First-principles data

Compound & Case & Functional & Remark & Result \\
\hline
[Co(O$_2$)(H$_2$O)$_5$]⁺(aq) & octahedral, quintet, ligand bound by 1 O; ligand, in any protonation state: peroxide & ωB97M-V/SMD//B3LYP-D4 with no outer waters & a ligand is largely a radical, so the oxidation state is only formal & Wiberg bond order between cobalt and the coordinating oxygen of the ligand 0.22; smallest Co–O(water) Wiberg bond index (WBI) 0.15; greatest Co–O$_w$ Wiberg index among the water ligands 0.16 \\
aqueous [Co(NO$_3$)(OH)(H$_2$O)$_4$] complex & octahedral, quartet, ligand bound by 1 O; ligand, in any protonation state: nitrate & ωB97M-V/SMD//B3LYP-D4 with no outer waters & - & Wiberg bond order between cobalt and the coordinating oxygen of the ligand 0.13; cobalt–hydroxo Wiberg bond order (WBO) 0.35; smallest Co–O(water) Wiberg bond index (WBI) 0.13; greatest Co–O$_w$ Wiberg index among the water ligands 0.15 \\
Co(NO$_3$)(H$_2$O)$_5$²⁺ (aq) & octahedral, singlet, ligand bound by 1 O; ligand, in any protonation state: nitrate & ωB97M-V/SMD//B3LYP-D4 with no outer waters & - & Wiberg bond order between cobalt and the coordinating oxygen of the ligand 0.41; smallest Co–O(water) Wiberg bond index (WBI) 0.34; greatest Co–O$_w$ Wiberg index among the water ligands 0.39 \\